First-principles data

Calculations on the reaction MoH2Cp2* → MoHCp2* + H* on Mo(110) precovered with 4.6 NH per nm² (lateral cell area: 1.75 nm²) with rev-vdW-DF2 (remark: this method missed its lab check on clean surfaces' barriers) yield a difference in gas-referenced transition-state energy between the covered and clean surfaces (covered − clean) of 0.65 eV. With rev-vdW-DF2, we obtain for the reaction Co(Me-amd)2* → Co(CH3NC(CH3)NCH2)(Me-amd)* + H* on Co/Si-terminated CoSi(100) precovered with 6.4 Cl per nm² (1.56 nm² cell, Me-amd: N,N'-dimethylacetamidinate) (remark: this method missed its lab check on clean surfaces' barriers; the barrier may be far too high, as the path may not begin at the reactant's lowest pose; the surface itself rearranges; the layer rearranges into a higher form than its reference, and a lower one may exist; the barrier may be too low, as DFT didn't follow the whole path; the clean surface was searched harder than the layer) a difference in gas-referenced transition-state energy between the covered and clean surfaces (covered − clean) of 2.23 eV. With optB88-vdW//rev-vdW-DF2, we obtain for the reaction Rh(acac)(cod)* → Rh(cyclo[CH2CH2CHCHCH2CHCHCH])(acac)* + H* on Rh(211) precovered with 5.6 CH3 per nm² (1.78 nm² cell, acac: acetylacetonate, cod: 1,5-cyclooctadiene) (remark: the same calculation in rev-vdW-DF2 missed its lab check on clean surfaces' barriers; the clean surface was searched harder than the layer; it binds differently on the clean surface) a difference in gas-referenced transition-state energy between the covered and clean surfaces (covered − clean) of 3.09 eV. Calculations on the SiHCl3* → SiHCl2* + Cl* elementary reaction on Si-terminated PtSi ((011) facet, axes b < a < c) with an F precoverage of 5.1 per nm² (lateral cell area: 1.58 nm²) with rev-vdW-DF2 (remark: this method missed its lab check on clean surfaces' barriers; the clean surface's value is doubtful) yield a difference in gas-referenced transition-state energy between the covered and clean surfaces (covered − clean) of 1.28 eV. With RPBE//rev-vdW-DF2, we obtain for the reaction Ti(CH3)Cl3* → Ti(CH3)Cl2* + Cl* on Al-terminated Al3Ti(110) precovered with 17.9 Ti per nm² (1.4 nm² cell) (remark: the surface itself rearranges; the program warned about an electronic state; the clean surface was searched harder than the layer) a difference in gas-referenced transition-state energy between the covered and clean surfaces (covered − clean) of -4.07 eV. Calculations on the reaction CH3CH2OH* → CH3CHOH* + H* on Ru(0001) precovered with 1.3 COD per nm² (1.59 nm² cell, cod: 1,5-cyclooctadiene) with r2SCAN+rVV10//rev-vdW-DF2 (remark: the same calculation in rev-vdW-DF2 missed its lab check on clean surfaces' barriers; it binds differently on the clean surface; the clean surface's cell may differ in width) yield a difference in gas-referenced transition-state energy between the covered and clean surfaces (covered − clean) of 0.35 eV. Calculations on the reaction Al(N(CH3)2)3* → Al(N(CH3)2)2* + N(CH3)2* on Al/Ni-terminated NiAl(110) precovered with 4.3 N(CH3)2 per nm² (lateral cell area: 1.64 nm²) with rev-vdW-DF2 (remark: this method missed its lab check on clean surfaces' barriers; the barrier may be far too high, as the path may not begin at the reactant's lowest pose; the saddle has no imaginary mode on a rigid slab; the layer rearranges into a higher form than its reference, and a lower one may exist; the search may have missed a lower arrangement of the layer; it binds differently on the clean surface) yield a difference in gas-referenced transition-state energy between the covered and clean surfaces (covered − clean) of 3.63 eV. With r2SCAN+rVV10//rev-vdW-DF2, we obtain for the reaction H2* + Cl* → HCl* + H* on Si-terminated TaSi2(10-12) precovered with 9.2 Cl per nm² (lateral cell area: 1.53 nm²) (remark: the same calculation in rev-vdW-DF2 missed its lab check on clean surfaces' barriers; the layer has a lower arrangement that the search missed; the surface itself rearranges; may include a further rebuilding of the surface; the layer is metastable) a difference in gas-referenced transition-state energy between the covered and clean surfaces (covered − clean) of 1.46 eV. Calculations on the reaction AlH3(N(CH3)3)* → AlH3* + N(CH3)3* on Al-terminated Al3Ta(110) precovered with 7.2 Br per nm² (lateral cell area: 1.4 nm²) with rev-vdW-DF2 (remark: this method missed its lab check on clean surfaces' barriers; the layer has a lower arrangement that the search missed; the surface itself rearranges; may include a further rebuilding of the surface; the saddle is mainly another motion than the bond's breaking; it binds differently on the clean surface) yield a difference in gas-referenced transition-state energy between the covered and clean surfaces (covered − clean) of 0.61 eV. With RPBE//rev-vdW-DF2, we obtain for the reaction SiH3Cl* → SiH2Cl* + H* on Ni/Si-terminated NiSi(111) precovered with 1.7 CH2CHCH2 per nm² (1.16 nm² cell) (remark: the barrier may be too low, as DFT didn't follow the whole path; it binds differently on the clean surface; the clean surface's value is doubtful) a difference in gas-referenced transition-state energy between the covered and clean surfaces (covered − clean) of -0.19 eV. Calculations on the reaction Cu(P(CH3)3)(acac)* → Cu(acac)* + P(CH3)3* on Al-terminated θ-CuAl2(001) precovered with 1.6 acac per nm² (1.83 nm² cell, acac: acetylacetonate) with RPBE//rev-vdW-DF2 (remark: the saddle has no imaginary mode on a rigid slab; the surface itself rearranges; the clean surface's value is doubtful) yield a difference in gas-referenced transition-state energy between the covered and clean surfaces (covered − clean) of 0.95 eV. Calculations on the surface reaction Si3H8_ad → SiH3SiHSiH3_ad + H_ad on Si-terminated Mo3Si(110) in the presence of 8.9 coadsorbed Cl per nm² (lateral cell area: 1.35 nm²) with optB88-vdW//rev-vdW-DF2 (remark: the same calculation in rev-vdW-DF2 missed its lab check on clean surfaces' barriers; the saddle has no imaginary mode on a rigid slab; the layer rearranges into a higher form than its reference, and a lower one may exist; the barrier may be too low, as DFT didn't follow the whole path; the saddle is mainly another motion than the bond's breaking; it binds differently on the clean surface) yield a difference in gas-referenced transition-state energy between the covered and clean surfaces (covered − clean) of 3.58 eV.